DFT results

## amorphous oxide with a metal composition of In:Ga:Zn = 2:1:1, O atom (neighbours In at 2.04 Å (which has 6 O), Zn at 2.09 Å (5 O), In at 2.23 Å (6 O), In at 2.26 Å (7 O)), sample 8, generated by quenching, no defect introduced, smeared by 1 eV, energy axis anchored to the peak position measured for ZnO
LAK with a full core hole on r2SCAN geometries results
remark: such values missed their lab check; a learned potential made the glass
O K-edge XANES peak energy (peak 5 of 5): 546.5 eV

## amorphous oxide with a metal composition of In:Ga:Zn = 4:1:1, O atom (neighbours Ga at 1.93 Å (which has 4 O), In at 2.11 Å (5 O), In at 2.13 Å (5 O), In at 2.24 Å (6 O)), sample 5, generated by quenching, no defect introduced, smeared by 1 eV, energy axis anchored to the peak position measured for ZnO
LAK with a full core hole on r2SCAN geometries results
remark: such values missed their lab check; a learned potential made the glass
O K-edge XANES peak energy (peak 5 of 5): 546.9 eV

## amorphous InGaZnO4 of low density (5.53 g/cm³), O atom (neighbours Zn at 1.87 Å (which has 4 O), In at 2.03 Å (4 O), In at 2.08 Å (5 O)), defect-free, quenched sample 6, 1 eV broadening, energy scale calibrated to ZnO's measured peak
LAK with a full core hole on r2SCAN geometries results
remark: such values missed their lab check; a learned potential made the glass
O K-edge XANES peak energy (peak 5 of 5): 543.7 eV

## a-InZnO (In:Zn = 1:2), O atom (neighbours Zn at 1.92 Å (which has 4 O), Zn at 1.95 Å (4 O), In at 2.09 Å (6 O); 3.96 Å from the defect) at an O vacancy (charge 0; the missing O was bonded to 2 In and 2 Zn; nearest metals In at 1.5 Å, Zn at 1.9 Å, In at 2.6 Å, Zn at 3.0 Å and Zn at 3.0 Å), broadening = 1 eV, energy calibrated to expt. ZnO peak
r2SCAN with half a core hole results
remark: such values missed their lab check; a learned potential made the glass
O K-edge XANES peak energy (peak 5 of 5): 543.5 eV